First-principles data

DFT (r2SCAN) predicts that Y2Rh4ZnGa3 (P-4m2) has an atomic volume of 17.7 Å^3/atom.
r2SCAN+rVV10 gives C13H14CuN4O2S (P-1, triclinic) an atomic volume of 9.7 Å^3/atom.
DFT (r2SCAN) gives Ti5NbCo6 (Immm) an atomic volume of 13.6 Å^3/atom.
DFT (r2SCAN) gives KCuHF6 (P1, triclinic) an atomic volume of 12.7 Å^3/atom.
DFT (r2SCAN) predicts that Sc2CoPt (P4/mmm) has an atomic volume of 16.7 Å^3/atom.
DFT (r2SCAN) gives CaFe3Si2 (P6/mmm, hexagonal) an atomic volume of 14.6 Å^3/atom.
DFT (r2SCAN) gives Sr3Ta2O2N4 (I4/mmm, tetragonal) an atomic volume of 15.2 Å^3/atom.
DFT (r2SCAN) predicts that La2Pd5Cu2Ag (P4/mbm, tetragonal) has an atomic volume of 17.9 Å^3/atom.
DFT (r2SCAN) gives LaMgIn2 (Fm-3m, cubic) an atomic volume of 26.8 Å^3/atom.
DFT (r2SCAN) predicts that CuHgPuO5 (C2/c, monoclinic) has an atomic volume of 15.1 Å^3/atom.
DFT (r2SCAN) gives Sc2NiCuC (P4/mmm, tetragonal) an atomic volume of 14.8 Å^3/atom.
DFT (r2SCAN) gives Rh4Pt3Cu (C2/m, monoclinic) an atomic volume of 14.1 Å^3/atom.